DFT results

reaction Ru(cymene)(chd)* → Ru(chd)* + cymene* on Ru(0001), chd: 1,3-cyclohexadiene, cymene: p-cymene
functional: harmonic transition-state theory on RPBE//rev-vdW-DF2
remark: the path may rise further; only an estimate, as no saddle converged; the reactant is unbound in this method, so this means little
log10 k$_{fwd}$ (s⁻¹) at 200 °C: 2.3
log10 k$_{fwd}$ (s⁻¹) at 300 °C: 4.2
log10 k$_{fwd}$ (s⁻¹) at 400 °C: 5.4

the gas-phase reaction Ru(CH2CHCH2)2(cod) → Ru(CH2CHCH2)(cod) + CH2CHCH2, cod: 1,5-cyclooctadiene
functional: a collision-limit estimate on ωB97M-V//PBE0-D3(BJ) with Lindemann falloff
remark: not checked against measurements; unsure, as CCSD(T) disagrees
log k upper limit (base 10, k in s⁻¹) at 300 °C and 100 Pa N$_{2}$: -0.7

OH/NH-terminated β-Si$_{3}$N$_{4}$(0001) (6.0 OH/nm², 6.0 NH/nm²), etch step (*N)2(*NH)SiF + HF(g) → (*N)2SiF2···*NH2 (HF adding across the Si-N back bond (to *NH), with a neighbouring group of the surface as the proton's relay), periodic slab with a lateral area of 1.50 nm²
functional: r²SCAN+rVV10
remark: one edge is a state of the slab's back; the surface is metastable, as it has a lower form
slab valence band maximum (VBM) including surface states, relative to vacuum, before reaction: -6.57 eV
LUMO level of the slab before the etch step (E$_{vac}$ = 0): -1.95 eV

amorphous InGaZnO_x (In/Ga/Zn molar ratio 3/1/2), O atom (neighbours In at 2.10 Å (which has 5 O), In at 2.19 Å (5 O), In at 2.20 Å (6 O), In at 2.22 Å (6 O)), no defects, quench #1, broadening = 1 eV, energy calibrated to expt. ZnO peak
functional: r²SCAN with a full core hole
remark: such values missed their lab check; a learned potential made the glass
photon energy at which the O K-edge absorption cross section first reaches 0.25 Mb: 531.64 eV
O K-edge XAS centroid (528–548 eV): 538.42 eV
O K-edge NEXAFS peak position (1st of 3): 533.4 eV
energy of the 2nd of 3 maxima in the oxygen K-edge X-ray absorption spectrum: 539.1 eV
energy of the 3rd of 3 peaks in the O K-edge XAS spectrum: 547.0 eV

Si in Fd-3m, ordered alloy with Ti on 1 of 16 Si sites, neutral Si15Ti cell of symmetry F-43m, in shear on (111) along [11-2], other stresses relaxed
functional: DFT-r2SCAN
d(Si–Si) (most elongated Si–Si bond, shear strain γ = 17.5%): 2.411 Å
d(Si–Si) (most elongated Si–Si bond, shear strain γ = 19.2%): 2.419 Å
d(Si–Si) (most elongated Si–Si bond, shear strain γ = 20.1%): 2.423 Å
d(Si–Si) (most elongated Si–Si bond, shear strain γ = 20.6%): 2.425 Å

(3-dimethylaminopropyl)dimethylindium adsorbed on bare amorphous InGaZnO4, intact molecule, surface coverage 0.86 nm^-2
functional: RPBE-D3//r²SCAN+rVV10
remark: not checked against measurements; partly dissociated, with a bond stretched by over 18%; one small patch, and a learned potential made the glass; at best metastable, as a reacted form is lower in r2SCAN+rVV10
adsorption energy E$_{ads}$ (negative = exothermic): -1.67 eV

the gas-phase reaction NiCl2(NHMe2) → NiCl2 + HNMe2
functional: ωB97M(2)//PBE0-D3(BJ)
remark: this method missed its lab check
ΔH$_{diss}$(298 K) of the bond: 143.6 kJ mol⁻¹

TiN in Fm-3m, Si hopping between interstitial positions
functional: RPBE on r²SCAN geometries
remark: not checked against measurements
3D migration barrier: 2.19 eV
solution energy at the highest saddle point, relative to bulk Si: 9.90 eV